First-principles data

With DD-PBE0 on HSE06 geometries, we obtain for the In<sub>Ga</sub>–V<sub>Ga</sub> complex in monoclinic Ga<sub>2</sub>O<sub>3</sub> (charge -1, spin 1, on the Ga site with 4 O at a mean 1.84 Å and the Ga site with 6 O at a mean 2.00 Å, about Cs symmetry) a N↑ − N↓ summed over all Ga atoms of -0.03 electrons, a N↑ − N↓ summed over all In atoms of 0.00 electrons and a N↑ − N↓ summed over all O atoms of 2.03 electrons.
With PBEsol on HSE06 geometries, we obtain for Cu on Y's site in cubic Y2O3 [Ia-3] (charge 0, spin 1, on the Y site with 6 O at a mean 2.28 Å, about S6 symmetry, nucleus: Cu with 6 O at 2.13 Å, part of the defect and with the most spin) (remark: transition-metal guests' couplings missed their lab check; much of the isotropic part may be the PAW potential's error; the orbital term is left out, and may be large) an A<sub>iso</sub>(⁶³Cu) of -187 MHz.
Calculations on CH<sub>3</sub>CH<sub>2</sub>CHC* → CH<sub>3</sub>CHCHC* + H* on the Si-terminated (10-11) surface of hexagonal MoSi<sub>2</sub> with harmonic transition-state theory on r2SCAN+rVV10//rev-vdW-DF2 (remark: the same calculation in rev-vdW-DF2 missed its lab check on barriers) yield a log₁₀ of the forward rate constant k<sub>f</sub> (s⁻¹) at 200 °C of 0.4, a log₁₀ of the forward rate constant k<sub>f</sub> (s⁻¹) at 300 °C of 2.6, a log₁₀ of the forward rate constant k<sub>f</sub> (s⁻¹) at 400 °C of 4.2 and a common logarithm of the rate constant of the back reaction in s⁻¹ per site, at 300 °C and unit coverages of 1.8.
With rev-vdW-DF2, we obtain for the reaction Ni(acac)2* → Ni(CH3C(O)CC(CH3)O)(acac)* + H* on Al/Ni-terminated NiAl(110) precovered with 3.0 C2H5 per nm² (1.64 nm² cell, acac: acetylacetonate) (remark: this method missed its lab check on clean surfaces' barriers) a forward activation barrier from the adsorbed reactant of 1.92 eV and an E<sub>TS</sub>(covered) − E<sub>TS</sub>(clean), both relative to the gas phase of 0.02 eV.
Calculations on the reaction TiCp2* → Ti(Cp)* + (Cp)* on Si-terminated C49-TiSi2(021) (axes a < c < b) with optB88-vdW//rev-vdW-DF2 (remark: this method puts whole depositions too far uphill; the surface itself rearranges) yield a Δ<sub>r</sub>E for separately adsorbed species of -0.55 eV.
Calculations on a gain peak (mostly the rock of CH3 bonded to N; the highest in wavenumber of 3 such) in the infrared difference spectrum (after less before, reacting groups only, field normal to the surface, 20 cm-1 line width) of the step Hf(NMe2)4 → Hf(NMe2)3* + NMe2* on uncovered (111) face of aluminum (computational cell 1.1 nm² in area) with r2SCAN+rVV10 (remark: such values missed their lab check in r2SCAN+rVV10; the product may have lower forms) yield a band position (harmonic approximation) of 1268 cm-1.
Calculations on a Ga atom (neighbours O at 1.81, 1.85 and 1.86 Å; H at 1.62 Å; nearest metal Ga at 2.95 Å; 1.62 Å from the defect) at an O vacancy holding two H (charge 0; as two H on metals; the missing O was bonded to 3 Ga and 1 Zn; nearest metals Ga at 1.7 Å, Ga at 2.0 Å, Ga at 2.4 Å, Zn at 2.7 Å and Ga at 3.5 Å) in a-In–Ga–Zn–O with cation ratio In:Ga:Zn = 1:4:1 with r2SCAN ΔSCF (remark: not checked against measurements; a learned potential made the glass) yield a core-electron binding energy shift ΔCEBE of Ga 2p from the Ga mean in the defect-free film of -0.03 eV.
Calculations on the band of the bend of OH bonded to Si (mixed with the motion of the slab's own bonds; 2 modes per cell) at the reacting site after the step O-MoCl4* + BEt3 → O-MoEtCl3* + BEt2Cl (earlier: MoCl5 binds at O-H and loses Cl as HCl) on low-cristobalite SiO<sub>2</sub>(101) (single-silanol coverage: 4.9 nm⁻²) (computational cell 1.6 nm² in area) with r2SCAN+rVV10 (remark: such values missed their lab check in r2SCAN+rVV10; the product may have lower forms; less sure, as it couples to atoms that were held) yield a lower end of the band's harmonic frequency range of 830 cm-1 and a highest harmonic frequency in the band of 854 cm-1.
With r2SCAN with half a core hole, we obtain for an O atom (of a hydroxyl; neighbours Ga at 1.91 Å (which has 4 O), Ga at 1.97 Å (5 O); H at 0.999 Å; 1.0 Å from the defect) at interstitial H (charge +1; as a hydroxyl; nearest metals Ga at 2.3 Å, Ga at 2.4 Å, Ga at 2.5 Å, In at 3.1 Å and In at 3.2 Å) in amorphous In-Ga oxide (In:Ga = 1:5) (remark: such values missed their lab check; a learned potential made the glass) an O K-edge XAS onset shift vs. the same atom in the defect-free structure of 2.02 eV and an O K-edge XAS spectral centroid relative to that of the same atom in the absence of the defect of 1.60 eV.
Calculations on a vanadium-on-zinc substitution in zinc-blende ZnS (energetically preferred configuration in each charge state) with DD-r2SCAN (remark: not checked against measurements) yield a (+1/0) donor level above the valence band of 1.90 eV, a shift per unit pressure of the (+1/0) defect level measured from the valence band edge, E<sub>T</sub> − E<sub>V</sub> of 1 meV/GPa and a pressure coefficient of the energy separation from the (+1/0) level up to the CBM of 61 meV/GPa.
With r²SCAN, we obtain for the Ga<sub>As</sub>–Mg<sub>Ga</sub> complex in zinc-blende GaAs (energetically preferred configuration in each charge state) a relaxation volume ΔV<sub>rel</sub> of the 0 charge state of 11.7 Å³, a minimum dE_f/dε over defect orientations for biaxial tensile strain in the (001) plane, charge state 0 of -82 meV/%, a max. slope of formation energy vs. (001) biaxial tensile strain across orientational variants of the defect, charge 0 of -50 meV/%, a rate of change of the formation energy with uniaxial-stress tensile strain along [110], q = 0, lowest value over orientations of -89 meV/% and a strain derivative of the defect formation energy for uniaxial stress along [110] (tensile strain positive), charge state 0, maximum over defect orientations of 9 meV/%.
With ωB97M-V/SMD//B3LYP-D4, we obtain for the second transition state in the aqueous cleavage of the Si-H bond of SiH(GeH3)(OH)-H (a cluster model of SiGe) by OH⁻ (3 further explicit waters, etchant at 1 mol/L, associative path; at this point: Si-H breaks) a Wiberg bond index of the Si–H bond to the leaving group of 0.18, an intrinsic atomic orbital partial charge on the central silicon atom of 1.20 e and an IAO-derived partial atomic charge on the H being displaced of -0.44 e.